Relaxed structures from a DFT study of these cases:
- an O vacancy with added S near the interface of amorphous HfO2 on amorphous InGaZnO4
- an O vacancy near the interface of amorphous HfO2 on amorphous InGaZnO4

They can include metastable forms and reference structures, such as a clean host or a free molecule. Learned potentials proposed many of the starting structures, and made any amorphous part.

A periodic cell (Ga20Hf40In20O159SZn20, charge +3, net moment 1 μB), relaxed in r2SCAN:
260
Lattice="11 0 0 0 11 0 0 0 26.3517" pbc="T T T"
O 7.816 0.998 0.035
O 6.019 8.346 0.079
In 1.688 9.274 0.256
O 5.126 0.046 0.441
O 4.309 5.684 0.432
Ga 0.803 4.316 0.74
O 3.409 8.238 0.685
In 9.438 2.175 0.911
O 10.285 5.541 0.879
Zn 5.199 1.987 1.018
O 0.214 7.905 1.108
O 7.554 9.751 1.528
Zn 6.961 7.52 1.621
O 7.139 5.431 1.71
In 4.809 9.554 1.84
O 0.706 10.27 1.835
In 1.833 1.024 1.921
In 9.652 9.582 1.866
O 0.711 2.828 1.994
O 1.798 5.352 1.984
Zn 7.234 0.574 2.069
O 3.62 2.126 2.186
O 8.796 7.465 2.239
O 6.635 2.414 2.294
Ga 8.945 5.501 2.286
In 3.61 6.57 2.267
Ga 0.639 6.763 2.497
O 9.237 0.807 2.608
O 9.19 3.644 2.677
O 5.338 7.738 2.78
O 3.167 10.424 2.823
Zn 2.906 3.739 2.898
Zn 6.168 4.175 2.912
O 1.968 7.817 3.148
O 4.471 4.844 3.434
O 5.811 10.864 3.385
O 10.429 5.929 3.642
Ga 1.583 9.602 3.589
Zn 4.181 0.916 3.719
In 0.086 3.846 3.805
Zn 8.118 2.427 3.856
O 10.339 9.296 3.916
O 1.228 0.598 4.087
O 7.687 6.007 4.481
In 9.136 7.622 4.512
In 10.197 0.391 4.585
O 1.978 3.998 4.591
In 5.796 7.213 4.754
Ga 6.841 10.4 4.811
O 3.675 6.795 4.922
O 7.31 8.675 4.947
O 6.73 3.298 4.967
O 8.172 0.708 5.192
O 10.221 2.607 5.201
O 3.725 1.733 5.389
O 2.063 9.412 5.448
In 3.666 4.778 5.532
Ga 7.28 4.819 5.834
In 2.033 0.612 6.1
Zn 5.417 2.167 6.058
Ga 3.014 7.982 6.114
O 5.989 0.113 6.288
O 5.662 5.611 6.279
O 9.961 7.536 6.45
O 10.978 10.754 6.474
O 4.789 8.463 6.65
Zn 0.439 8.809 6.737
Ga 10.676 3.036 6.938
Ga 7.755 0.993 7.065
O 8.364 4.903 7.327
O 0.121 4.755 7.374
O 1.867 7.406 7.419
Ga 4.915 10.135 7.418
Ga 9.81 6.079 7.508
O 1.038 1.915 7.642
O 3.328 4.412 7.558
O 6.486 2.27 7.659
Zn 5.604 6.967 7.682
O 3.186 10.707 7.704
O 9.218 2.177 7.757
Zn 1.797 5.56 8.039
O 8.494 10.627 8.064
In 10.448 0.398 8.414
O 7.214 7.279 8.678
O 0.695 9.575 8.807
In 7.81 3.486 8.858
O 5.797 10.396 8.975
Zn 2.098 2.254 9.189
Ga 4.252 4.505 9.228
O 4.517 6.434 9.166
In 7.577 9.205 9.216
O 10.274 6.648 9.255
Ga 2.482 10.006 9.284
Zn 5.51 1.302 9.442
O 4.004 2.648 9.605
Ga 10.937 8.3 9.911
O 6.136 4.499 9.981
O 2.455 5.322 10.071
O 3.693 8.913 10.14
O 7.162 1.978 10.228
O 2.284 0.482 10.316
O 10.183 0.956 10.384
Ga 3.196 7.092 10.439
O 9.048 3.968 10.54
In 6.331 6.616 10.522
O 9.36 9.04 10.521
Ga 9.671 5.689 10.718
O 1.404 7.817 10.941
O 1.383 2.725 11.003
O 6.592 8.787 11.115
In 8.352 0.673 11.217
Ga 4.962 9.725 11.331
O 5.136 0.56 11.373
Zn 0.734 0.656 11.505
In 3.517 1.824 11.624
Zn 6.827 3.39 11.629
Ga 1.775 4.398 11.616
O 8.212 6.412 11.574
O 4.545 6.705 11.768
O 0.052 5.233 11.866
O 3.544 3.914 12.207
In 9.965 3.245 12.358
In 8.577 8.438 12.421
O 0.686 10.049 12.658
O 8.037 2.196 12.78
Ga 1.123 8.303 12.756
Ga 4.497 5.291 12.879
O 8.385 10.538 12.912
O 6.238 4.53 13.134
O 4.397 9.307 13.056
O 10.862 1.578 13.193
O 10.459 7.557 13.261
O 2.833 1.11 13.473
O 2.07 6.859 13.509
O 1.224 4.011 13.596
Zn 7.826 5.8 13.582
Zn 10.336 10.682 13.799
O 9.431 4.625 13.941
O 7.392 7.627 13.879
Zn 5.869 8.649 14.036
Hf 0.272 5.815 14.082
Zn 3.307 10.376 14.213
Hf 1.444 2.184 14.413
Hf 7.607 0.998 14.458
O 4.334 5.558 14.732
O 5.766 2.183 14.957
O 2.036 8.991 14.993
O 6.515 10.465 15.133
Hf 5.745 4.199 15.274
O 9.19 10.968 15.311
Hf 3.058 7.216 15.359
O 0.874 0.436 15.689
O 8.479 2.39 15.687
O 7.339 5.294 15.69
O 1.681 5.759 15.845
O 4.849 8.14 15.808
O 2.825 2.765 15.85
O 0.093 2.89 15.877
O 10.221 6.071 15.859
Hf 9.325 4.241 16.083
O 4.048 10.757 16.076
Hf 4.455 1.615 16.467
Hf 10.09 1.218 16.58
Hf 1.192 9.707 16.75
Hf 5.78 9.606 16.77
O 7.404 8.224 16.913
O 10.74 8.279 17.129
O 5.285 3.767 17.162
O 2.391 7.837 17.291
Hf 1.731 3.439 17.483
Hf 0.578 6.444 17.457
O 10.885 4.391 17.619
Hf 7.2 6.314 17.581
O 8.412 4.694 17.839
O 10.399 10.638 17.844
O 5.699 1.113 17.953
Hf 9.014 8.904 18.116
O 9.279 2.027 18.284
O 3.36 2.275 18.289
O 5.185 6.689 18.274
O 2.279 10.358 18.256
O 7.802 10.473 18.519
O 0.917 2.04 18.605
O 2.065 5.199 18.604
O 5.096 9.596 18.726
O 8.236 7.206 19.04
Hf 5.178 2.942 19.123
Hf 3.288 8.617 19.152
Hf 9.792 3.802 19.279
O 10.512 6.098 19.326
S 5.58 5.742 19.504
Hf 9.535 0.49 19.667
Hf 2.399 0.899 19.667
O 1.431 7.854 19.737
Hf 6.216 0.07 19.856
O 9.844 9.14 19.957
O 6.822 2.405 20.113
O 4.481 1.236 20.34
O 8.452 4.743 20.419
Hf 1.271 5.817 20.408
O 0.409 0.268 20.605
O 2.805 10.001 20.636
O 4.363 3.891 20.721
O 0.327 4.062 20.723
O 9.566 2.257 20.807
O 3.985 7.635 20.768
Hf 9.161 6.589 20.903
O 8.009 0.121 20.956
Hf 0.589 9.194 21.138
O 2.217 2.115 21.342
O 5.888 9.851 21.513
Hf 7.494 3.475 21.744
O -0.001 7.028 21.776
O 7.839 7.765 21.814
Hf 0.304 2.259 21.892
Hf 4.43 5.79 21.913
O 2.35 5.874 22.075
O 6.389 5.192 22.153
Hf 4.059 2.293 22.341
Hf 4.024 9.23 22.325
Hf 7.851 9.712 22.431
O 1.954 8.689 22.622
O 10.018 9.526 22.575
O 3.938 0.227 22.832
O 6.076 2.404 22.836
O 8.832 5.499 22.805
O 5.007 7.382 23.134
O 4.012 4.242 23.234
O 8.597 2.85 23.321
O 0.536 0.798 23.434
O 0.315 3.385 23.533
Hf 7.184 6.654 23.54
Hf 1.372 6.981 23.536
O 8.451 0.032 24.02
O 7.234 8.668 24.109
O 3.19 2.086 24.287
Hf 9.592 4.377 24.405
Hf 10.332 10.402 24.425
O 6.053 0.25 24.529
O 3.871 9.25 24.513
Hf 7.189 1.97 24.627
O 10.962 5.999 24.625
O 2.865 6.346 24.686
O 5.802 5.762 24.845
Hf 4.055 0.228 24.903
O 0.524 8.585 24.908
Hf 1.128 2.03 25.011
Hf 3.935 4.301 25.238
O 8.4 6.252 25.228
Hf 4.507 7.385 25.376
O 5.475 2.972 25.691
O 8.156 3.554 25.689
Hf 7.206 9.982 25.786
O 10.72 0.774 25.913
O 10.677 3.302 25.931
Hf 10.048 7.235 25.94
O 9.234 9.216 25.932
O 2.188 3.659 26.019
O 2.309 0.363 26.106
Zn 6.85 4.894 26.251

A periodic cell (Ga20Hf40In20O159SZn20, charge +4), relaxed in r2SCAN:
260
Lattice="11 0 0 0 11 0 0 0 26.3517" pbc="T T T"
O 7.79 0.984 0.096
O 6.014 8.373 0.12
In 1.686 9.301 0.243
O 4.298 5.712 0.441
O 5.133 0.079 0.467
Ga 0.823 4.351 0.737
O 3.397 8.256 0.711
In 9.444 2.22 0.898
O 10.331 5.596 0.947
Zn 5.193 2.037 0.998
O 0.189 7.967 1.124
Zn 6.946 7.489 1.62
O 7.548 9.784 1.596
O 7.135 5.406 1.719
In 4.806 9.562 1.841
In 1.849 1.056 1.929
In 9.682 9.61 1.863
O 0.74 10.3 1.857
Zn 7.224 0.611 2.044
O 0.734 2.861 2.003
O 1.816 5.375 1.998
O 3.64 2.154 2.19
O 8.766 7.478 2.219
O 6.666 2.43 2.273
Ga 8.949 5.52 2.312
In 3.613 6.588 2.301
Ga 0.631 6.783 2.48
O 9.221 0.837 2.611
O 9.205 3.668 2.683
O 5.349 7.755 2.796
Zn 2.911 3.763 2.904
O 3.208 10.453 2.858
Zn 6.201 4.17 2.977
O 1.961 7.833 3.152
O 5.867 10.934 3.37
O 4.492 4.836 3.452
Ga 1.62 9.622 3.596
Zn 4.208 0.956 3.723
O 10.424 5.97 3.656
In 0.102 3.882 3.811
Zn 8.213 2.442 3.916
O 10.316 9.312 3.912
O 1.242 0.618 4.1
O 7.695 6.021 4.478
In 9.145 7.641 4.543
In 10.22 0.385 4.607
O 1.989 4.02 4.601
In 5.805 7.232 4.779
Ga 6.864 10.421 4.819
O 3.687 6.803 4.911
O 7.316 8.694 4.944
O 6.76 3.317 4.951
O 8.196 0.715 5.214
O 10.214 2.635 5.194
O 3.749 1.77 5.389
O 2.091 9.431 5.449
In 3.675 4.789 5.554
Ga 7.301 4.839 5.847
In 2.06 0.625 6.108
Zn 5.442 2.172 6.07
Ga 3.026 7.991 6.11
O 5.999 0.109 6.299
O 5.679 5.622 6.29
O 9.963 7.551 6.479
O 0.004 10.752 6.491
O 4.805 8.452 6.667
Zn 0.454 8.809 6.781
Ga 10.688 3.056 6.941
Ga 7.782 0.986 7.088
O 8.395 4.901 7.328
O 0.134 4.771 7.403
O 1.881 7.419 7.413
Ga 4.936 10.123 7.442
Ga 9.825 6.101 7.55
O 1.054 1.93 7.632
O 3.347 4.46 7.581
O 6.51 2.269 7.665
Zn 5.61 6.959 7.719
O 3.21 10.722 7.705
O 9.241 2.173 7.755
Zn 1.805 5.587 8.078
O 8.52 10.617 8.076
In 10.47 0.407 8.43
O 7.257 7.26 8.673
O 0.699 9.569 8.838
In 7.853 3.488 8.871
O 5.823 10.388 9.002
Zn 2.096 2.269 9.194
O 4.571 6.428 9.241
In 7.628 9.18 9.229
Ga 4.274 4.506 9.256
O 10.328 6.679 9.292
Ga 2.483 10.011 9.271
Zn 5.556 1.34 9.429
O 4.014 2.645 9.579
O 6.175 4.478 9.991
Ga 10.98 8.325 10.011
O 2.481 5.357 10.103
O 3.717 8.903 10.061
O 7.225 1.955 10.223
O 2.287 0.476 10.323
O 10.207 0.967 10.4
O 9.099 3.98 10.524
In 6.397 6.588 10.536
Ga 3.225 7.115 10.497
O 9.378 9.064 10.577
Ga 9.725 5.692 10.737
O 1.388 2.742 10.993
O 1.45 7.837 11.037
O 6.604 8.764 11.104
In 8.388 0.632 11.246
Ga 5.003 9.769 11.188
O 5.171 0.595 11.321
Zn 0.746 0.6 11.526
In 3.526 1.807 11.611
Zn 6.901 3.367 11.64
Ga 1.815 4.4 11.635
O 8.274 6.432 11.588
O 0.082 5.202 11.898
O 4.61 6.747 11.856
O 3.606 3.894 12.134
In 10.051 3.2 12.317
In 8.622 8.448 12.491
O 0.607 9.987 12.639
O 8.139 2.208 12.756
Ga 4.538 5.239 12.853
Ga 1.152 8.273 12.898
O 4.359 9.343 12.899
O 8.303 10.525 12.966
O 6.308 4.577 13.087
O 10.938 1.545 13.197
O 10.473 7.495 13.331
O 2.902 1.073 13.472
O 2.094 6.723 13.513
O 1.321 3.963 13.595
Zn 7.921 5.783 13.586
Zn 5.618 8.189 13.635
O 7.337 7.589 13.854
Zn 10.454 10.689 13.934
O 9.475 4.572 13.961
Hf 0.282 5.726 14.107
Zn 3.266 10.272 14.158
Hf 1.513 2.145 14.442
Hf 7.694 1.015 14.456
O 5.847 2.253 14.635
O 4.331 5.46 14.709
O 1.953 8.848 14.88
Hf 5.815 4.183 15.208
Hf 3.034 7.083 15.357
O 9.207 10.955 15.354
O 0.862 0.34 15.606
O 4.838 8.045 15.555
O 6.374 10.938 15.55
O 8.526 2.385 15.695
O 7.379 5.286 15.722
O 0.141 2.889 15.846
O 1.694 5.624 15.913
O 10.241 6.027 15.895
O 2.904 2.501 15.955
O 3.881 10.58 16.042
Hf 4.719 1.392 16.137
Hf 9.331 4.221 16.141
Hf 10.169 1.219 16.637
Hf 5.691 9.45 16.677
Hf 1.235 9.66 16.725
O 7.387 8.198 16.884
O 5.291 3.484 16.982
O 10.763 8.251 17.146
O 2.419 7.832 17.25
Hf 1.76 3.402 17.471
Hf 0.566 6.399 17.498
Hf 7.177 6.306 17.625
O 10.867 4.321 17.689
O 10.398 10.588 17.846
O 5.485 1.039 17.934
O 8.367 4.666 17.901
O 5.143 6.567 18.096
Hf 9.011 8.891 18.111
O 0.916 1.806 18.297
O 9.284 2.024 18.29
O 2.283 10.315 18.266
O 7.824 10.466 18.54
O 2.019 5.252 18.631
O 5.112 9.482 18.626
O 3.183 2.63 18.698
Hf 5.157 2.829 18.988
O 8.168 7.214 19.074
Hf 3.275 8.61 19.159
Hf 9.714 3.798 19.349
S 5.21 5.483 19.316
O 10.451 6.079 19.363
Hf 2.358 0.9 19.622
Hf 9.511 0.466 19.656
O 1.432 7.829 19.731
Hf 6.205 0.033 19.834
O 6.839 2.222 19.988
O 9.85 9.092 19.963
O 4.452 1.158 20.32
Hf 1.225 5.802 20.425
O 0.419 0.264 20.587
O 8.41 4.726 20.564
O 2.786 9.98 20.641
O 0.334 4.005 20.698
O 9.601 2.193 20.785
O 4.039 7.668 20.781
O 4.908 3.754 20.896
O 8 0.09 20.958
Hf 9.12 6.631 20.952
Hf 0.594 9.183 21.126
O 2.204 2.118 21.332
O 5.86 9.875 21.522
Hf 7.107 3.481 21.614
O 0.006 7.05 21.782
O 7.785 7.833 21.826
Hf 0.29 2.217 21.876
Hf 4.47 5.849 21.887
O 2.373 5.892 22.052
O 6.411 5.329 22.247
Hf 4.023 2.259 22.318
Hf 4.003 9.239 22.332
Hf 7.821 9.755 22.443
O 1.944 8.692 22.637
O 9.992 9.565 22.591
O 3.898 0.226 22.858
O 6.008 2.279 22.893
O 8.913 5.758 22.898
O 8.391 3.069 23.197
O 3.991 4.259 23.196
O 4.967 7.415 23.17
O 0.555 0.796 23.458
O 0.228 3.365 23.52
Hf 1.363 6.982 23.53
Hf 7.21 6.718 23.598
O 8.458 0.145 24.035
O 7.248 8.721 24.155
O 3.192 2.119 24.302
Hf 9.566 4.393 24.338
Hf 10.33 10.425 24.427
O 6.049 0.235 24.555
Hf 7.206 1.97 24.571
O 3.839 9.272 24.56
O 10.967 6.008 24.659
O 2.857 6.346 24.696
Hf 4.044 0.249 24.912
O 5.791 5.782 24.878
O 0.507 8.606 24.914
Hf 1.115 2.067 25.021
Hf 3.934 4.309 25.19
O 8.371 6.247 25.334
Hf 4.476 7.396 25.392
O 5.503 3.015 25.688
O 8.198 3.495 25.681
Hf 7.19 10 25.808
O 10.7 0.825 25.925
O 10.687 3.372 25.933
O 2.2 3.682 26.015
Hf 10.039 7.24 25.957
O 9.224 9.257 25.965
O 2.301 0.397 26.122
Zn 6.863 4.847 26.244

A periodic cell (Ga20Hf40In20O159SZn20, charge +4), relaxed in r2SCAN:
260
Lattice="11 0 0 0 11 0 0 0 26.3517" pbc="T T T"
O 7.894 1.014 0.087
In 1.732 9.325 0.182
O 4.245 5.753 0.337
O 5.171 0.077 0.493
Ga 0.84 4.301 0.746
O 10.303 5.434 0.772
O 3.457 8.309 0.77
O 0.507 7.727 0.935
In 9.534 2.139 0.964
Zn 5.232 2.026 1.093
Zn 7.002 7.492 1.496
O 7.454 9.736 1.574
O 7.144 5.413 1.681
O 8.941 7.444 1.733
In 4.895 9.596 1.927
In 9.625 9.637 1.884
O 0.744 10.186 1.854
In 1.842 1.003 1.953
O 0.69 2.797 1.987
O 1.82 5.31 2.034
Zn 7.26 0.594 2.13
O 3.622 2.139 2.222
Ga 8.98 5.473 2.154
In 3.633 6.576 2.286
O 6.655 2.414 2.382
Ga 0.691 6.775 2.483
O 9.274 0.747 2.621
O 9.203 3.632 2.677
O 5.413 7.713 2.728
O 3.215 10.448 2.863
Zn 2.927 3.743 2.95
Zn 6.213 4.197 2.957
O 1.991 7.796 3.212
O 4.494 4.862 3.437
O 10.374 5.985 3.544
O 5.828 10.896 3.462
Ga 1.662 9.595 3.59
Zn 4.202 0.957 3.766
In 0.087 3.867 3.803
O 10.231 9.241 3.905
Zn 8.15 2.472 3.95
O 1.208 0.574 4.094
O 7.708 6.025 4.492
In 10.19 0.343 4.629
O 1.965 4.035 4.619
In 9.164 7.586 4.627
In 5.819 7.224 4.748
O 3.715 6.83 4.908
O 7.33 8.675 4.935
Ga 6.848 10.401 4.881
O 6.735 3.331 5.023
O 8.172 0.721 5.224
O 10.198 2.63 5.197
O 3.722 1.763 5.428
O 2.082 9.428 5.45
In 3.669 4.819 5.557
Ga 7.29 4.852 5.886
In 2.028 0.606 6.115
Zn 5.409 2.184 6.117
Ga 3.034 8.002 6.115
O 5.672 5.65 6.292
O 5.995 0.1 6.365
O 9.97 7.513 6.535
O 10.973 10.722 6.506
O 4.798 8.468 6.689
Zn 0.449 8.789 6.824
Ga 10.659 3.041 6.949
Ga 7.751 0.986 7.108
O 0.114 4.749 7.435
O 8.371 4.888 7.378
O 1.882 7.409 7.403
Ga 4.898 10.126 7.49
O 1.013 1.9 7.628
O 3.339 4.476 7.575
Ga 9.805 6.071 7.615
O 6.485 2.266 7.709
Zn 5.569 6.967 7.736
O 3.164 10.706 7.718
O 9.215 2.158 7.77
Zn 1.79 5.582 8.087
O 8.481 10.587 8.062
In 10.417 0.387 8.459
O 7.232 7.247 8.677
O 0.629 9.529 8.844
In 7.831 3.459 8.922
O 5.775 10.38 9.066
Zn 2.06 2.224 9.18
In 7.606 9.165 9.246
Ga 4.238 4.489 9.272
O 4.561 6.396 9.27
O 10.306 6.659 9.342
Ga 2.416 9.961 9.265
Zn 5.539 1.368 9.445
O 3.967 2.632 9.55
O 6.138 4.433 10.048
O 3.694 8.857 9.975
O 2.444 5.357 10.113
Ga 10.939 8.315 10.072
O 2.214 0.42 10.317
O 7.225 1.923 10.267
O 10.119 0.922 10.438
In 6.379 6.559 10.536
Ga 3.201 7.105 10.533
O 9.074 3.94 10.566
O 9.322 9.035 10.607
Ga 9.687 5.659 10.77
O 1.377 2.695 10.978
O 1.44 7.876 11.069
O 6.554 8.751 11.102
Ga 4.97 9.813 11.067
O 5.14 0.634 11.335
In 8.319 0.59 11.351
Zn 0.681 0.57 11.549
In 3.452 1.778 11.579
Ga 1.763 4.361 11.623
O 8.23 6.389 11.606
Zn 6.785 3.283 11.695
O 0.042 5.162 11.906
O 4.603 6.698 11.894
O 3.565 3.861 12.118
In 9.904 3.168 12.389
In 8.603 8.41 12.525
O 0.397 9.952 12.621
O 4.252 9.343 12.734
O 7.963 2.124 12.89
Ga 4.515 5.167 12.874
Ga 1.107 8.294 12.94
O 8.231 10.483 13.076
O 10.818 1.529 13.229
O 6.253 4.478 13.188
O 10.436 7.45 13.318
O 2.761 0.991 13.388
Zn 5.543 8.16 13.39
O 2.053 6.661 13.456
O 1.267 3.909 13.57
Zn 7.845 5.762 13.617
O 7.246 7.57 13.808
Zn 10.273 10.68 13.939
O 9.428 4.546 13.982
Hf 0.259 5.689 14.07
Zn 3.297 10.243 14.084
Hf 1.469 2.109 14.407
Hf 7.522 0.95 14.626
O 4.279 5.407 14.725
O 1.916 8.81 14.759
O 5.73 2.233 15.061
Hf 5.758 4.205 15.335
Hf 3.017 7.043 15.263
O 4.754 8.079 15.277
O 9.062 10.88 15.474
O 0.78 0.33 15.587
O 6.146 10.782 15.626
O 8.498 2.369 15.736
O 7.386 5.322 15.682
O 2.936 2.578 15.812
O 1.686 5.567 15.845
O 0.165 2.844 15.897
O 10.239 6.036 15.87
O 3.534 10.543 16.062
Hf 9.29 4.256 16.166
Hf 4.509 1.223 16.405
Hf 10.116 1.194 16.603
O 7.473 8.169 16.72
Hf 5.691 9.1 16.676
Hf 1.408 9.698 16.666
O 10.851 8.321 17.057
O 2.453 7.801 17.157
O 5.576 4.332 17.34
Hf 1.808 3.398 17.405
Hf 0.619 6.435 17.381
O 10.9 4.339 17.65
Hf 6.936 6.301 17.592
O 5.916 1.285 17.915
O 8.355 4.724 17.93
O 5.207 7.298 17.935
Hf 9.058 8.934 17.937
O 10.436 10.652 17.899
O 3.561 2.217 18.178
O 9.38 2.076 18.315
O 2.302 10.238 18.349
O 1.106 1.941 18.504
O 2.129 5.178 18.549
O 5.082 9.79 18.581
O 7.929 10.465 18.566
Hf 5.473 2.95 18.887
O 8.114 7.295 18.924
Hf 3.5 8.488 19.14
O 10.59 6.164 19.222
Hf 9.752 3.915 19.306
Hf 2.559 0.898 19.589
Hf 9.563 0.547 19.651
O 1.62 7.838 19.726
Hf 6.253 10.993 19.79
O 9.897 8.932 19.889
O 7.025 2.817 20.073
O 4.698 1.269 20.342
Hf 1.315 5.798 20.314
S 5.088 5.207 20.363
O 4.351 3.778 20.475
O 0.431 0.297 20.576
O 0.441 4.023 20.627
O 8.686 5.002 20.648
Hf 9.205 6.978 20.613
O 2.93 10.042 20.646
O 9.587 2.36 20.845
O 8.033 0.208 20.947
O 4.106 7.753 20.951
Hf 0.725 9.248 21.017
O 2.342 2.066 21.322
O 5.962 9.861 21.484
O 6.055 5.28 21.646
O 10.993 7.093 21.705
Hf 7.775 3.521 21.823
Hf 0.403 2.293 21.86
O 7.921 7.734 21.948
O 2.256 5.933 22.04
Hf 4.19 2.265 22.301
Hf 4.048 9.374 22.343
Hf 7.946 9.769 22.414
Hf 4.195 6.132 22.538
O 10.063 9.628 22.48
O 1.943 8.77 22.59
O 4.08 0.318 22.885
O 6.236 2.552 22.865
O 3.989 4.189 23.147
O 8.238 5.141 23.155
O 5.172 7.758 23.342
O 0.633 0.828 23.428
O 8.857 2.68 23.357
Hf 1.188 7.093 23.445
O 0.424 3.431 23.508
Hf 7.194 6.826 23.73
O 8.51 0.113 24.022
O 7.539 8.791 24.166
O 3.306 2.137 24.34
O 2.968 6.498 24.333
Hf 9.65 4.31 24.445
Hf 10.396 10.446 24.384
O 10.765 6.102 24.52
O 6.115 0.274 24.566
Hf 7.356 1.934 24.598
O 5.627 5.725 24.605
O 3.692 9.371 24.637
O 0.497 8.644 24.857
Hf 4.119 0.295 24.998
Hf 1.197 2.036 25.007
Hf 3.994 4.222 25.189
O 8.229 6.411 25.428
Hf 4.439 7.49 25.466
O 8.179 3.553 25.672
O 5.52 3.043 25.791
Hf 7.276 10.035 25.824
O 10.817 0.744 25.902
O 10.719 3.227 25.92
O 2.205 3.733 25.981
O 9.322 9.353 26.046
Hf 9.979 7.301 26.054
O 2.364 0.459 26.18
Zn 6.832 4.872 26.181
O 6.095 8.316 26.262
